{"formula": "CoPd3", "sg": "P4/mmm", "xc": "r²SCAN", "remark": "without LO-TO splitting", "highest phonon wavenumber at q = 0 (without LO–TO splitting) [cm^-1]": 242}
{"formula": "Nb3CrC4", "sg": "Pm-3m", "case": "+2% biaxial strain in the (001) plane, other dimensions held", "xc": "r²SCAN", "⟨dNN⟩ [Å]": 2.215, "shortest center-to-vertex distance in the Nb coordination polyhedron [Å]": 2.215, "maximum first-shell bond length around niobium [Å]": 2.259}
{"formula": "Ta2AlLaO8", "sg": "Cmmm", "xc": "WC", "directional harmonic mean hole mass ⟨1/mh*⟩⁻¹ [m₀]": 2.776}
{"formula": "Al4In2P3As3", "sg": "P3m1", "case": "(0001) plane strained biaxially by +2%, remaining dimensions unchanged", "xc": "PET-OMAD-S (machine-learned potential)", "wavenumber of the lowest-lying optical phonon at the Brillouin zone centre (negative if imaginary) [cm^-1]": 35.90}